vacant Al site close to the coherent, pseudomorphic Al$_{0.5}$Ga$_{0.5}$N/GaN(0001) interface, 4.1 Å into Al$_{0.5}$Ga$_{0.5}$N off interface 1, where GaN presents its Ga face (0001) to Al$_{0.5}$Ga$_{0.5}$N, 4×N coordination
functional: HSE06
remark: one site in one model; this method missed its lab check
transition level above valence band of GaN (0/-1): 1.39 eV
transition level below conduction band of GaN (0/-1): 1.82 eV
transition level above valence band of Al0.5Ga0.5N (0/-1): 1.67 eV
transition level below conduction band of Al0.5Ga0.5N (0/-1): 2.48 eV
transition level above valence band of GaN (-1/-2): 1.81 eV
transition level below conduction band of GaN (-1/-2): 1.40 eV

TS geometry for migration of atomic fluorine into the CoSi$_{2}$(110) surface terminated by both Co and Si, F coverage 4.9 nm⁻² (4 per cell), least strongly bound atom between its lowest-energy surface and subsurface (depth ≤ 2.15 Å) sites, others stay on the surface
functional: rev-vdW-DF2
height of F above the clean surface's top atoms: -2.54 Å
distance from F to the nearest Si: 1.83 Å
distance from F to the nearest Co: 2.09 Å
distance from F to the nearest other F of the layer: 4.41 Å
Bader charge of F: -0.97 e

freestanding (010)-oriented Hf$_{0.5}$Zr$_{0.5}$O$_{2}$ thin film 6 cation layers thick, cut from the ferroelectric orthorhombic Pca2_1 phase, polar axis c, Hf and Zr in alternate planes, 2×1 cell, bare, doped with 2 Gd for Hf and 1 O vacancy per 53 Å² cell, dopants in the outermost cation layer
functional: r2SCAN on r2SCAN+rVV10 geometries
remark: not checked against measurements
solution energy (taking up bixbyite Gd2O3 and giving off monoclinic HfO2): -0.096 eV per Gd
change on doping in the vacuum-level step (face near the dopants minus far face): -1.78 eV

amorphous In-Ga-Zn oxide (In:Ga:Zn = 2:1:3), O atom (neighbours Zn at 1.92 Å (which has 4 O), Zn at 2.02 Å (4 O), In at 2.16 Å (5 O), Zn at 2.16 Å (4 O); 2.25 Å from the defect) at an O vacancy (charge 0; the missing O was bonded to 3 In and 1 Zn; nearest metals In at 1.9 Å, Zn at 2.3 Å, In at 2.4 Å, In at 2.5 Å and Zn at 2.8 Å)
functional: HSE06 on r2SCAN geometries
remark: such values missed their lab check; a learned potential made the glass; it may ionize in a larger cell
quadrupole coupling C_Q of ¹⁷O: 1.92 MHz
field-gradient asymmetry η: 0.27

Si3N4 on the polar faces of Al0.25Ga0.75N, Si atom (bonded to 4 N at 1.66 to 1.87 Å; 1.8 Å from the defect's centre; 2.9 Å into the amorphous Si3N4 from the interface at the N face (000-1) of Al0.25Ga0.75N) at an N vacancy (charge +1; 2.3 Å into the amorphous Si3N4 from the interface at the N face (000-1) of Al0.25Ga0.75N) in a stack
functional: HSE06
remark: one small model of the interface; includes a wider rearrangement of the stack; a bond of the stack has broken; a lower structure may be missing
intrinsic-atomic-orbital (IAO) charge of Si (ground state): 1.49 e

Si(NH$_{2}$)$_{3}$-NH$_{2}$ + H$_{3}$O⁺ acid hydrolysis reaction in water (Si–N cleavage, silicon nitride cluster model), 1 extra explicit H2O, etchant concentration 1 mol/L, stepwise via adduct
functional: PBE0-D3(BJ)/SMD//B3LYP-D4
remark: this method missed its lab check; with so few waters the separated reactants lie too high, so the etchant seems too reactive
Gibbs energy of the reactant complex relative to the separated reactants (25 °C): -57.2 kJ/mol
Gibbs energy of the first transition state relative to the separated reactants (Si-O forms, 25 °C): -25.7 kJ/mol
Gibbs energy of the first intermediate relative to the separated reactants (adduct, 25 °C): -33.2 kJ/mol
Gibbs energy of the second transition state relative to the separated reactants (2 H transfers, 25 °C): -29.7 kJ/mol
Gibbs energy of the second intermediate relative to the separated reactants (adduct, 25 °C): -114.6 kJ/mol
Gibbs energy of the third transition state relative to the separated reactants (Si-N breaks, 25 °C): -79.0 kJ/mol

4H-silicon carbide [P6$_{3}$mc, #186], complex formed by Sc substituting for Si and an interstitial F atom, 4H polytype, charge -2, Cs symmetry, local vibrational mode: the highest of 4, mostly of atoms other than the defect's F
functional: r2SCAN
isotope shift of the harmonic wavenumber (¹³C in place of ¹²C at a C 2.24 Å from the defect's F): -33.9 cm-1

α-Al$_{2}$O$_{3}$(0001) bearing 5.1 terminal OH and 5.1 bridging OH per nm² (hydroxylated), reaction O-H* + Si2Cl6 → O-Si(SiCl3)Cl2* + HCl (first ligand exchange; SiCl3 = trichlorosilyl), 1.37 nm² supercell
functional: r2SCAN+rVV10
length of the new Si-O bond in the product: 1.58 Å

monoclinic HfO2 [P21/c], vacancy of Hf next to interstitial H, net spin 1 μB at charge 0 and 0 μB at charge -1
functional: HSE06
remark: the host also self-traps holes; such barriers missed their lab check, and real ones can be far lower
Marcus capture barrier (hole capture at charge -1): 0.01 eV

tantalum nitride (TaN) [P-6m2, #187], Sb diffusing by the vacancy mechanism, substitutional on the N site, paired with V_N
functional: RPBE on r2SCAN geometries
remark: the same calculation in r2SCAN missed its lab check; a structure wasn't relaxed in its final electronic state
activation energy of diffusion at a fixed vacancy concentration: 3.79 eV

clean (0001) surface of β-Si$_{3}$N$_{4}$, surface N atom (bonded to H and 2 Si; 0.3 Å below the adsorbate-free surface's top heavy atom) beside reacted hexafluoroacetylacetone (enol) (split into C5HF6O2 (on N and Si) and H (on N)), areal coverage of 0.67 per square nanometer
functional: r2SCAN on r2SCAN+rVV10 geometries
remark: the surface is metastable, as it has a lower form; other products may be lower
Bader charge of N (ground state): -2.00 e
Bader charge of N (with the core hole, counting its charge): -1.57 e

NbC [Fm-3m], dissolved Ta, rich limits set by the pure elements or spontaneous vacancies, ignoring other compounds
functional: optB86b-vdW on r2SCAN geometries
remark: the same calculation in r2SCAN missed its lab check; this route is in doubt
equilibrium activation energy of diffusion by Nb vacancies, from its most stable site (Nb-rich): 8.80 eV
equilibrium activation energy of diffusion by Nb vacancies, from its most stable site (C-rich): 8.67 eV

parallel bilayer of CdI2-type ZnBr2 on ZrSe2 sliding from AbC AbC to AbC BcA stacking, stacking written from the bottom layer up, anion sites capitalized, lattice mismatch fully accommodated by strain
functional: rev-vdW-DF2
remark: not checked against measurements
lattice constant: 3.759 Å
change in the electrostatic potential step (vacuum above minus below): -52.9 mV
switchable 2D polarization (half the magnitude of the change in the vertical dipole per area): 0.234 pC/m

fluorinated rutile SnO2(110), with 9.3 F per nm², ligand transfer F* + HBr → Br* + HF, which hands Br to a top Sn atom (originally bonded to 5 O and 1 F), 1.29 nm² cell
functional: HSE06-D3(BJ)//r2SCAN+rVV10
remark: not checked against measurements; sensitive to the slab's thickness
adsorption energy before reaction (negative if bound): -0.35 eV
reaction energy (from the separated reactants to the separated products): -0.58 eV
reaction energy (from the separated reactants to the adsorbed products, before desorption): -0.87 eV
desorption energy of the gaseous product: 0.29 eV

reaction Ti(C6H6)2* → Ti(cyclo[CCHCHCHCHCH])(C6H6)* + H* on Si-terminated C54-TiSi2(111) precovered with 13.2 H per nm², surface cell area 1.82 nm²
functional: r2SCAN+rVV10//rev-vdW-DF2
remark: the same calculation in rev-vdW-DF2 missed its lab check on clean surfaces' barriers; the layer has a lower arrangement that the search missed; the surface itself rearranges; counts from the reactant's rearranged layer; the search may have missed a lower arrangement of the layer; may include a further rebuilding of the surface; it binds differently on the clean surface
energy of the transition state less that on the clean surface, both relative to the gas: 0.78 eV

SF$_{6}$ on clean Cu$_{2}$O(111), non-dissociative adsorption, θ = 0.81 nm⁻²
functional: RPBE-D3//r2SCAN+rVV10
remark: not checked against measurements; at best metastable, as a reacted form is lower in r2SCAN+rVV10
adsorption energy (negative if bound): -0.28 eV

amorphous HfO$_{2}$ film on amorphous InGaZn$_{4}$O$_{7}$, Ga atom (bonded to 3 O at 1.85 to 1.88 Å and 1 N at 1.96 Å; bonded to the added N; 0.3 Å into the amorphous InGaZn4O7 from the interface) at an O vacancy with added N (charge +2; spin moment 1 μB; 0.6 Å into the amorphous HfO2 from the interface) in a stack
functional: r2SCAN ΔSCF on HSE06 geometries
remark: atoms' shifts narrowly missed their lab check; one small model of the interface; the mean of any spin-split line; includes a wider rearrangement of the stack
core-level Ga 2p binding-energy shift (relative to the mean line inside the amorphous InGaZn4O7 without the defect): 0.04 eV

elementary step SiH$_{3}$N(CH$_{3}$)$_{2}$* → SiH$_{2}$N(CH$_{3}$)$_{2}$* + H* on the Si termination of TaSi$_{2}$(10-12) at 15.7 nm⁻² F precoverage, surface cell area 1.53 nm²
functional: harmonic transition-state theory on RPBE//rev-vdW-DF2
remark: the surface itself rearranges; the layer rearranges into a lower form than its reference; it may split as it lands; the layer has a lower arrangement that the search missed; the barrier may be too high, as the path starts above the reactants' lowest state; counts from the reactant's rearranged layer; the top may be too high, as its layer is in a higher form than the reactant's; the search may have missed a lower arrangement of the layer; may include a further rebuilding of the surface; may be too fast, as any rise to the separated fragments isn't counted
log10 of the forward rate constant in s⁻¹ (200 °C): -4.4
log10 of the forward rate constant in s⁻¹ (300 °C): -1.4
log10 of the forward rate constant in s⁻¹ (400 °C): 0.7

amorphous oxide with a metal composition of In:Ga:Zn = 1:4:1, O atom (bonded to 3 Ga at 1.80 to 2.06 Å), undefected host, quenched structure no. 7
functional: r2SCAN with semicore states
remark: such values missed their lab check; a learned potential made the glass
quadrupole coupling C_Q of ¹⁷O: 5.11 MHz

(2×2)-O/Ru(0001), 0.25 ML in hcp hollow sites, band of the bend of CH bonded to two C and Ru (mixed with the C-C stretch of CH bonded to two C and Ru; the highest in wavenumber of 7 such; 2 modes per cell) at the reacting site after the step RuCp2 → Ru(C5H5)* + C5H5*, cell area 1.0 nm²
functional: PBEsol
remark: such values missed their lab check in r2SCAN+rVV10; the product may have lower forms
harmonic wavenumber (intensity-weighted mean): 1395 cm-1

initially bare MgO(100) surface with O replaced by 2 F (0.7 per nm²), recoil ejection of MgF2 from the surface, single trajectory, E$_{recoil}$ = 11.7 eV, MgF$_{2}$ with its bridging ligands kicked collectively along the outward normal, 4 Mg–O + 5 F–Mg bonds to the surface, Mg depth 1.41 Å below the top atom, cell area 1.41 nm², 0 K
functional: r2SCAN molecular dynamics
force pulling the MgF2 back (at 8.86 fs): 3.58 eV/Å
force pulling the MgF2 back (at 18.44 fs): 4.51 eV/Å
force pulling the MgF2 back (at 28.82 fs): 4.55 eV/Å
force pulling the MgF2 back (at 41.1 fs): 4.00 eV/Å
force pulling the MgF2 back (at 57.71 fs): 3.05 eV/Å
force pulling the MgF2 back (at 78.86 fs): 1.65 eV/Å

w-aluminum nitride, Ta substituting for Al, charge state +1, 1 unpaired electron, free-carrier scattering neglected, defect concentration 1×10²⁰ cm⁻³, directionally averaged
functional: r2SCAN + T-matrix and Boltzmann transport
remark: this method missed its lab check on dopants that give free carriers; the defect's scattering is probably a little low; leaves out scattering by the defect's spin or reorientation; the force constants are rough
lattice thermal conductivity at 300 K (free paths limited by boundaries to 20 nm): 28.1 W/(m K)
lattice thermal conductivity at 300 K (free paths limited by boundaries to 100 nm): 55.0 W/(m K)
lattice thermal conductivity at 300 K (free paths limited by boundaries to 1000 nm): 76.9 W/(m K)

α-cristobalite SiO$_{2}$(101) surface with 4.9 single silanol groups/nm², reaction Ga-O-H* + SiMe3(NMe2) → Ga-O-SiMe3* + HNMe2 (next cycle's ligand exchange; following O-H* + GaMe3 → O-GaMe2* + CH4 and then O-GaMe2* + H2O → O-GaMe(OH)* + CH4 and then O-GaMe(OH)* + H2O → O-Ga(OH)2* + CH4; the grafted Ga is bonded to one O and one OH of the surface), 1.63 nm² supercell
functional: HSE06-D3(BJ)//r2SCAN+rVV10 with a ωB97M-V cluster correction
remark: not checked against measurements; the starting surface has a lower form
reaction energy (from the separated reactants to the separated products): -0.75 eV
reaction energy (from the separated reactants to the adsorbed products, before desorption): -1.17 eV
desorption energy of the gaseous product: 0.41 eV

zinc blende ZnO with Ca on 16.7% of the cation sites, stress-free, one quasi-random Zn40Ca8O48 cell
functional: LDA
remark: not checked against measurements
lattice constant a: 4.581 Å

wurtzite gallium nitride [P6$_{3}$mc, #186], Pd substituting for Ga, neutral defect with 3 unpaired electrons, concentration 1 × 10²⁰ cm⁻³
functional: HSE06 (partly with r2SCAN force constants) + T-matrix and Boltzmann transport
remark: the same calculation in r2SCAN missed its lab check; leaves out scattering by the defect's spin or reorientation
mean phonon-defect scattering rate (1 THz): 0.046 ns⁻¹
mean phonon-defect scattering rate (1.5 THz): 0.31 ns⁻¹
mean phonon-defect scattering rate (2 THz): 1.5 ns⁻¹
mean phonon-defect scattering rate (3 THz): 67 ns⁻¹
mean phonon-defect scattering rate (4 THz): 70 ns⁻¹
mean phonon-defect scattering rate (6 THz): 45 ns⁻¹

clean InAs(110) surface, etch step *In + *AsH2 + HF(g) → *In-F + AsH3(g) (HF turning AsH2 into AsH3; once the site has reacted with 2 HF), 1.57 nm² surface cell
functional: r2SCAN+rVV10
remark: the saddle covers only a later part of the step
In-F distance at the transition state (a bond that the reaction forms): 2.10 Å
As-H distance at the transition state (a bond that the reaction forms): 1.64 Å
F-H distance at the transition state (a bond that the reaction breaks): 1.31 Å
As-In distance at the transition state (a bond that the reaction breaks, shorter of two): 2.66 Å
As-In distance at the transition state (a bond that the reaction breaks, longer of two): 4.60 Å
lower bound on the transition state's imaginary frequency: 243 cm-1

cobalt aluminide (CoAl) [Pm-3m, #221], uniaxial tension along [100] superimposed on a constant hydrostatic pressure of 4 GPa, other stress components relaxed, stress and strain relative to the hydrostatic state
functional: r2SCAN
remark: run without spin, though a magnetic state lies lower at the highest stress
true tensile stress (at 15% tensile strain): 21.0 GPa
true tensile stress (at 17.5% tensile strain): 21.8 GPa
true tensile stress (at 20% tensile strain): 22.4 GPa
true tensile stress (at 22.5% tensile strain): 23.4 GPa
true tensile stress (at 25% tensile strain): 24.8 GPa

hafnon (hafnium silicate), complex formed by F substituting for O and a Si vacancy, charge -3, atom: F with 2 Hf at 2.02 to 2.21 Å and 2 O at 2.38 to 2.58 Å, part of the defect
functional: r2SCAN ΔSCF
remark: such values missed their lab check, which had only other elements
core-level F 1s binding-energy shift (relative to F on O's site at charge +1): -4.45 eV
initial-state part of the F 1s shift (relative to F on O's site at charge +1): -4.06 eV
final-state (screening) part of the F 1s shift (relative to F on O's site at charge +1): -0.39 eV

alpha-molybdenum ditelluride, Br substituting for Te, growth conditions chosen to minimise the dopant's formation energy, chemical potentials of -1.08 eV (Br) and -0.35 eV (Te) referenced to the elements
functional: r2SCAN+rVV10 with HSE06 band edges
remark: not checked against measurements
formation energy with Fermi level at valence band top (charge +1): 0.39 eV
formation energy with Fermi level at valence band top (charge 0): 1.40 eV
formation energy with Fermi level at valence band top (charge -1): 2.63 eV
formation energy with Fermi level in mid gap: 0.99 eV

amorphous oxide with a metal composition of In:Ga:Zn = 1:1:2, O atom (bonded to 1 In, 1 Ga and 2 Zn; 2.59 Å from the defect) at interstitial H (charge +1; as a hydroxyl; nearest metals Zn at 2.4 Å, In at 2.6 Å, In at 2.7 Å, Zn at 2.9 Å and Zn at 3.0 Å)
functional: HSE06 on r2SCAN geometries
remark: such values missed their lab check; a learned potential made the glass
quadrupole coupling C_Q of ¹⁷O: 2.02 MHz

OsSi [Pm-3m], free-standing 0.79 nm diameter [110] nanowire, 16 atoms per repeat, as Os8Si8
functional: PBEsol on rescaled r2SCAN geometries
remark: not checked against measurements
excess energy over the bulk crystal (0 K): 1.181 eV/atom
excess energy per nominal surface area (0 K): 2.94 J/m²

zinc-blende aluminum phosphide, interstitial B atom, [defect] = 1×10²⁰ cm⁻³, q = +1, ignoring scattering from mobile carriers
functional: HSE06 (partly with r2SCAN force constants) + T-matrix and Boltzmann transport
remark: the same calculation in r2SCAN missed its lab check on dopants that give free carriers; the defect's scattering is probably a little low; from a small supercell, whose images affect the defect strongly
lattice thermal conductivity at 200 K: 66.6 W/(m K)
lattice thermal conductivity at 400 K: 37.7 W/(m K)
lattice thermal conductivity at 600 K: 27.0 W/(m K)